Computed values

Calculations on NBT (NaBiTi2O6) (space group R3, rhombohedral) with r²SCAN yield a mass density of 5.99 g/cc, an energy above the lowest-energy combination of other phases of 12 meV per atom and a cohesive energy per atom of 5.62 eV per atom. As measured, Na0.5Bi0.5TiO3 (alloy, rhombohedral perovskite, R3c) has a density of 6.01 g/cm³ (ceramic, X-ray density, powder XRD Rietveld). Calculations on PtIn31Te16Se32 (space group Cm, monoclinic) with r2SCAN+rVV10 yield a mass density of 5.13 g/cc, an energy above the lowest-energy combination of other phases of 43 meV per atom and a cohesive energy per atom of 3.23 eV per atom. With r2SCAN+rVV10, we obtain for Pb3TeSe2 (space group P-3m1, trigonal) a mass density of 8.18 g/cc, an energy above the lowest-energy combination of other phases of 7 meV per atom and a cohesive energy per atom of 3.45 eV per atom. Calculations on Ga32SiBi16P15 (space group P-4, tetragonal) (spin polarization neglected) with r2SCAN+rVV10 yield a mass density of 6.28 g/cc, a cohesive energy per atom of 3.24 eV per atom and a DOS at E_F of 0.124 per eV per atom. Calculations on Sc6SbS4 (space group Cmcm) with r2SCAN+rVV10 yield a mass density of 4.09 g/cc, an energy above the lowest-energy combination of other phases of 21 meV per atom, a cohesive energy per atom of 5.47 eV per atom and a DOS at E_F of 0.67 per eV per atom. With r2SCAN+rVV10, we obtain for MnSn3Ge8Te12 (space group Cm) a mass density of 6.14 g/cc, an energy above the lowest-energy combination of other phases of 51 meV per atom, a cohesive energy per atom of 3.30 eV per atom and a DOS at E_F of 0.00 per eV per atom. Calculations on Ba7BiNb4V4O24 (space group P1, triclinic) with HSE06 yield a mass density of 6.67 g/cc and an energy above the lowest-energy combination of other phases of 52 meV per atom. Calculations on Hf3AlGe5 (space group Amm2) with r²SCAN yield a mass density of 9.66 g/cc, an energy above the lowest-energy combination of other phases of -1 meV per atom, a cohesive energy per atom of 5.18 eV per atom and a DOS at E_F of 0.23 per eV per atom. Calculations on BaY2MgO5 (space group Pnma, orthorhombic) with r2SCAN+rVV10 yield a mass density of 5.65 g/cc, an energy above the lowest-energy combination of other phases of 17 meV per atom and a cohesive energy per atom of 6.49 eV per atom. With r2SCAN+U+rVV10, we obtain for manganese(II) tungstate (MnWO4) (space group P2/c, monoclinic) a mass density of 7.31 g/cc and an energy above the lowest-energy combination of other phases of -106 meV per atom. In experiments on it, the density is 7 g/cm³ (huebnerite). With r²SCAN, we obtain for TiVP (space group Pnma, orthorhombic) a mass density of 5.34 g/cc, an energy above the lowest-energy combination of other phases of -149 meV per atom, a cohesive energy per atom of 5.43 eV per atom and a DOS at E_F of 0.43 per eV per atom. Calculations on AlTi3N2 MAX phase with r²SCAN yield a mass density of 4.64 g/cc, an energy above the lowest-energy combination of other phases of 15 meV per atom, a cohesive energy per atom of 6.04 eV per atom and a DOS at E_F of 0.50 per eV per atom.